First-principles data

| compound | space group | functional | result |
|---|---|---|---|
| sulvanite-type Cu₃TaS₄ | - | DFT (r2SCAN) | per-axis rms displacement of Cu atoms from equilibrium at 298 K 0.122 Å; per-axis rms displacement of Ta atoms from equilibrium at 298 K 0.077 Å; per-axis rms displacement of S atoms from equilibrium at 298 K 0.098 Å |
| Zr3Cu4Si6 | I4/mmm | DFT (r2SCAN) | per-axis rms displacement of Zr atoms from equilibrium at 298 K 0.060 Å; per-axis rms displacement of Cu atoms from equilibrium at 298 K 0.075 Å; per-axis rms displacement of Si atoms from equilibrium at 298 K 0.071 Å |
| Mg₂GeSiN₄ | Pmn2₁ | DFT (r2SCAN) | per-axis rms displacement of Mg atoms from equilibrium at 298 K 0.068 Å; per-axis rms displacement of Ge atoms from equilibrium at 298 K 0.054 Å; per-axis rms displacement of Si atoms from equilibrium at 298 K 0.054 Å; per-axis rms displacement of N atoms from equilibrium at 298 K 0.063 Å |
| Sr₂MnGe₂O₇ | P4̄2₁m | r2SCAN+U | per-axis rms displacement of Sr atoms from equilibrium at 298 K 0.109 Å; per-axis rms displacement of Mn atoms from equilibrium at 298 K 0.097 Å; per-axis rms displacement of Ge atoms from equilibrium at 298 K 0.085 Å; per-axis rms displacement of O atoms from equilibrium at 298 K 0.125 Å |
| BaAl₂Se₄ | Cccm | r2SCAN+rVV10 | per-axis rms displacement of Ba atoms from equilibrium at 298 K 0.120 Å; per-axis rms displacement of Al atoms from equilibrium at 298 K 0.107 Å; per-axis rms displacement of Se atoms from equilibrium at 298 K 0.110 Å |
| NaScGe2O6 | C2/c | DFT (r2SCAN) | per-axis rms displacement of Na atoms from equilibrium at 298 K 0.130 Å; per-axis rms displacement of Sc atoms from equilibrium at 298 K 0.071 Å; per-axis rms displacement of Ge atoms from equilibrium at 298 K 0.071 Å; per-axis rms displacement of O atoms from equilibrium at 298 K 0.096 Å |
| Cr₂MoO₆ | P4₂/mnm | r2SCAN+U | per-axis rms displacement of Cr atoms from equilibrium at 298 K 0.055 Å; per-axis rms displacement of Mo atoms from equilibrium at 298 K 0.053 Å; per-axis rms displacement of O atoms from equilibrium at 298 K 0.068 Å |
| leiteite (ZnAs₂O₄) | - | r2SCAN+rVV10 | per-axis rms displacement of Zn atoms from equilibrium at 298 K 0.112 Å; per-axis rms displacement of As atoms from equilibrium at 298 K 0.103 Å; per-axis rms displacement of O atoms from equilibrium at 298 K 0.122 Å |
| InB4O7 | Pmn21 | DFT (r2SCAN) | per-axis rms displacement of In atoms from equilibrium at 298 K 0.088 Å; per-axis rms displacement of B atoms from equilibrium at 298 K 0.060 Å; per-axis rms displacement of O atoms from equilibrium at 298 K 0.065 Å |
| Ba2Gd2Si4O13 | C2/c | DFT (r2SCAN) | per-axis rms displacement of Ba atoms from equilibrium at 298 K 0.087 Å; per-axis rms displacement of Gd atoms from equilibrium at 298 K 0.070 Å; per-axis rms displacement of Si atoms from equilibrium at 298 K 0.068 Å; per-axis rms displacement of O atoms from equilibrium at 298 K 0.089 Å |
| 2H-NbSe₂ | - | r2SCAN+rVV10 | per-axis rms displacement of Nb atoms from equilibrium at 298 K 0.077 Å; per-axis rms displacement of Se atoms from equilibrium at 298 K 0.084 Å |
| Dy3NiGaS7 | P63 | DFT (r2SCAN) | per-axis rms displacement of Dy atoms from equilibrium at 298 K 0.089 Å; per-axis rms displacement of Ni atoms from equilibrium at 298 K 0.090 Å; per-axis rms displacement of Ga atoms from equilibrium at 298 K 0.087 Å; per-axis rms displacement of S atoms from equilibrium at 298 K 0.088 Å |